Simulation summary

compound & case & functional & remark & result \\
\hline
V_O–F complex near the SiO$_{2}$/polar Al$_{0.25}$Ga$_{0.75}$N interface & 1.0 Å into the a-SiO$_{2}$ layer from interface 1 with the (0001) metal face of Al$_{0.25}$Ga$_{0.75}$N & DFT-r2SCAN & one site in one model; a metastable level in HSE06; the same calculation in HSE06 missed its lab check & E(0/-1) − E$_{V}$, with E$_{V}$ of Al$_{0.25}$Ga$_{0.75}$N 2.75 eV \\
Si-substituted Al dangling bond (three N back-bonds) near the Si$_{3}$N$_{4}$/polar Al$_{0.25}$Ga$_{0.75}$N interface & interface 1: metal-face Al$_{0.25}$Ga$_{0.75}$N(0001)/Si$_{3}$N$_{4}$, 0.7 Å into Al$_{0.25}$Ga$_{0.75}$N & TASK & one site in one model; the same calculation in HSE06 missed its lab check & E(+1/0) − E$_{V}$, with E$_{V}$ of Al$_{0.25}$Ga$_{0.75}$N 2.30 eV \\
an Al vacancy near the interface of Al2O3 on Al0.25Ga0.75N(0001) & 4.1 Å into the Al0.25Ga0.75N from interface 2, the N face, (000-1), of Al0.25Ga0.75N against Al2O3, at a site bonded to 4 N & DFT-HSE06 & one site in one model; a metastable level; the defect moves or rebonds away from this site; this method missed its lab check & E(+3/+2) − E$_{V}$, with E$_{V}$ of Al$_{0.25}$Ga$_{0.75}$N 1.09 eV; E$_{c}$ − E(+3/+2), Al$_{0.25}$Ga$_{0.75}$N 2.62 eV; thermodynamic transition level ε(+3/+2) relative to the valence band maximum of amorphous Al$_{2}$O$_{3}$ 2.13 eV; trap level (+3/+2) below E$_{C}$ of a-Al$_{2}$O$_{3}$ 3.30 eV \\